{"formula": "ZnCl adsorbed on Ir(111)", "xc": "rev-vdW-DF2", "minimum adsorbate–surface Zn–Ir distance [Å]": 2.62, "d_Zn–Cl of the adsorbed species [Å]": 2.11}